r²SCAN+rVV10 gives HfSn (P213) (no spin) a calculated density of 11.13 g cm⁻³, an energy of cohesion of 5.42 eV per atom and a density of states at the Fermi level of 0.853 per eV per atom. r²SCAN+rVV10 gives the (010) surface of MgAl2SiP4 (Pmn21) a surface energy of 0.95 J/m2. r2SCAN gives KZnCrO4F (No. 33) a modulus of rigidity of 24 GPa and a tensile modulus of 62 GPa. linear response in r²SCAN predicts that CoBe8Ga (R-3m) has a r2SCAN electron-phonon coupling strength of 0.44. r2SCAN gives Na2LiMgB6C6 (No. 8) a calculated energy gap of 0.00 eV. r2SCAN predicts that InWO4 (No. 164) has a calculated density of 5.48 g cm⁻³, a ΔE vs. competing phases of 72 meV/atom and an energy of cohesion of 5.63 eV per atom. Boltzmann equation in PET-MAD, on a structure that the potential relaxed and DFT didn't predicts that HgBe4I10 (P1) (temperature: 300) has an average κ_L at 300 K (MLIP, BTE) of 0.23 W/m-K, a maximum directional lattice thermal conductivity κ_lat at T = 300 K (BTE with MLIP force constants) of 0.30 W/m-K, a min. principal κ_L (300 K, BTE, MLIP) of 0.16 W/m-K, an anisotropy factor κ_lat(max)/κ_lat(min) at T = 300 K from the BTE with MLIP force constants of 1.92, an isotropic average of κ_l at 300 K in the absence of isotopic disorder (MLFF-based Boltzmann transport calculation) of 0.23 W/m-K and a mean frequency-normalised phonon linewidth at 300 K from MLIP-based Boltzmann transport of 4.80 %. r²SCAN+rVV10 gives Ag2Cu4Ta2TeSe7 (No. 8) a mean atomic volume of 24.6 Å³ per atom.